Calculated properties

crystal & space group & theory & result \\
\hline
Zr$_2$TiZn & P4$_2$/mmc & r2SCAN & atomic volume 19.2 Å³/atom \\
ZnPInS$_4$ & Imma & PET-MAD-S 1.6+D3(BJ) (machine-learned potential) & E$_{form}$ -0.56 eV atom⁻¹ \\